DFT results

GaN (space group P63mc) with 1.39% Mg occupancy of the Ga sites (6.1×10²⁰ Mg atoms per cm³) (periodic charge-neutral doping, pristine r2SCAN lattice constants, SOC not included) was studied in TASK on r2SCAN geometries (remark: not checked against measurements), where its impurity scattering potential for holes (rms matrix element times cell volume) at q = 0.40 Å⁻¹ and 0.08 eV from the valence band edge equals 46 eV Å³.
hexagonal SiC (4H, P6₃mc) containing 3.8×10²⁰ Al atoms/cm³ in place of 0.781% of the Si atoms (r2SCAN cell dimensions of the dopant-free crystal, periodic neutral dopants, h site 4-fold coordinated by C, local point group 3m, spin-orbit effects excluded) was studied in TASK on r2SCAN geometries (remark: not checked against measurements; another form is close in energy, and other methods may prefer it), where its impurity scattering potential for holes (rms matrix element times cell volume) at q = 0.31 Å⁻¹ and 0.06 eV from the valence band edge equals 87 eV Å³.
Within HSE06 on r2SCAN geometries, heavily doped SiGe (F-43m) with 3.12% substitution of Si by Al ([Al] = 7.3×10²⁰ cm⁻³) (ordered alloy, neutral dopants in a periodic supercell, undoped r2SCAN lattice parameters, without SOC) (remark: not checked against measurements) is found to have an impurity scattering potential for holes (rms matrix element times cell volume) at q = 0.57 Å⁻¹ and 0.34 eV from the valence band edge of 67 eV Å³.
Ta-doped 2H-MoTe2 (P63/mmc) with 3.12% of Mo sites substituted (4.1×10²⁰ cm⁻³) (layered bulk, neutral dopants in a periodic supercell, undoped r2SCAN+rVV10 lattice parameters, without SOC) was studied in TASK on r2SCAN+rVV10 geometries (remark: not checked against measurements), where its impurity scattering potential for holes (rms matrix element times cell volume) at q = 0.89 Å⁻¹ and 0.13 eV from the valence band edge equals 54 eV Å³.
Within DFT-r2SCAN, heavily doped InAs (F-43m) with 3.12% substitution of As by C ([C] = 5.6×10²⁰ cm⁻³) (regular array of uncharged dopant atoms, r2SCAN+rVV10-optimized cell of the undoped host, spin-orbit effects omitted) (remark: not checked against measurements) is found to have an impurity scattering potential for holes (rms matrix element times cell volume) at q = 0.52 Å⁻¹ and 0.24 eV from the valence band edge of 44 eV Å³.
Within HSE06 on r2SCAN+rVV10 geometries, 2H-MoS2 (P63/mmc) with Nb on 4.17% of the Mo sites (7.7×10²⁰ cm⁻³) (bulk layered crystal, periodic array of neutral dopants, at the undoped r2SCAN+rVV10 lattice, no spin-orbit coupling) (remark: not checked against measurements) is found to have an impurity scattering potential for holes (rms matrix element times cell volume) at q = 0.66 Å⁻¹ and 0.62 eV from the valence band edge of 100 eV Å³.
As-doped 2H-MoS2 (P63/mmc) with 1% of S sites substituted (3.7×10²⁰ cm⁻³) (layered bulk, neutral dopants in a periodic supercell, undoped r2SCAN+rVV10 lattice parameters, without SOC) was studied in LAK on r2SCAN+rVV10 geometries (remark: not checked against measurements), where its impurity scattering potential for holes (rms matrix element times cell volume) at q = 0.46 Å⁻¹ and 0.31 eV from the valence band edge equals 88 eV Å³.
Within LAK on r2SCAN geometries, SiGe (F-43m) with Al on 6.25% of the Si sites (1.5×10²¹ cm⁻³) (ordered alloy, periodic array of neutral dopants, at the undoped r2SCAN lattice, no spin-orbit coupling) (remark: not checked against measurements) is found to have an impurity scattering potential for holes (rms matrix element times cell volume) at q = 0.80 Å⁻¹ and 0.36 eV from the valence band edge of 92 eV Å³.
Within TASK on r2SCAN geometries, heavily doped GaAs (F-43m) with 1.56% substitution of Ga by Zn ([Zn] = 3.4×10²⁰ cm⁻³) (periodic charge-neutral doping, pristine r2SCAN lattice constants, SOC not included) (remark: not checked against measurements) is found to have an impurity scattering potential for holes (rms matrix element times cell volume) at q = 0.48 Å⁻¹ and 0.20 eV from the valence band edge of 45 eV Å³.
Within TASK on r2SCAN geometries, Al-substituted Si3Ge (P-4m2, 12.5% of the Ge sublattice, dopant concentration 1.5×10²¹ cm⁻³) (ordered alloy, neutral dopants in a periodic supercell, undoped r2SCAN lattice parameters, without SOC) (remark: not checked against measurements) is found to have an impurity scattering potential for holes (rms matrix element times cell volume) at q = 0.81 Å⁻¹ and 0.34 eV from the valence band edge of 99 eV Å³.
Within r2SCAN on r2SCAN+rVV10 geometries, 2H-MoSe2 (P63/mmc) with Nb on 3.12% of the Mo sites (5.0×10²⁰ cm⁻³) (bulk layered crystal, periodic array of neutral dopants, at the undoped r2SCAN+rVV10 lattice, no spin-orbit coupling) (remark: not checked against measurements) is found to have an impurity scattering potential for holes (rms matrix element times cell volume) at q = 0.95 Å⁻¹ and 0.30 eV from the valence band edge of 34 eV Å³.
hexagonal SiC (4H, P6₃mc) containing 3.8×10²⁰ B atoms/cm³ in place of 0.781% of the Si atoms (r2SCAN cell dimensions of the dopant-free crystal, periodic neutral dopants, h site 4-fold coordinated by C, local point group 3m, spin-orbit effects excluded) was studied in DFT-r2SCAN (remark: not checked against measurements; another form is close in energy, and other methods may prefer it), where its impurity scattering potential for holes (rms matrix element times cell volume) at q = 0.31 Å⁻¹ and 0.06 eV from the valence band edge equals 96 eV Å³.
Within HSE06 on r2SCAN geometries, c-Ge (Fd-3m) at a substitutional Ga doping level of 8.1×10²⁰ cm⁻³ (atomic fraction 1.85%) (periodic neutral impurities, r2SCAN lattice of the undoped host, spin-orbit coupling neglected, conduction band minimum taken at the L point) (remark: not checked against measurements) is found to have an impurity scattering potential for holes (rms matrix element times cell volume) at q = 0.64 Å⁻¹ and 0.47 eV from the valence band edge of 22 eV Å³.
Within TASK on r2SCAN geometries, heavily doped GaAs (F-43m) with 1.56% substitution of As by C ([C] = 3.4×10²⁰ cm⁻³) (periodic charge-neutral doping, pristine r2SCAN lattice constants, SOC not included) (remark: not checked against measurements) is found to have an impurity scattering potential for holes (rms matrix element times cell volume) at q = 0.48 Å⁻¹ and 0.20 eV from the valence band edge of 9 eV Å³.
heavily doped GaAs (F-43m) with 3.7% substitution of Ga by Be ([Be] = 8.1×10²⁰ cm⁻³) (periodic charge-neutral doping, pristine r2SCAN lattice constants, SOC not included) was studied in HSE06 on r2SCAN geometries (remark: not checked against measurements), where its impurity scattering potential for holes (rms matrix element times cell volume) at q = 0.64 Å⁻¹ and 0.34 eV from the valence band edge equals 12 eV Å³.
Within LAK on r2SCAN geometries, Ge (Fd-3m) with In on 0.781% of the Ge sites (3.4×10²⁰ cm⁻³) (periodic array of neutral dopants, at the undoped r2SCAN lattice, no spin-orbit coupling, conduction band edge taken at L) (remark: not checked against measurements) is found to have an impurity scattering potential for holes (rms matrix element times cell volume) at q = 0.48 Å⁻¹ and 0.28 eV from the valence band edge of 81 eV Å³.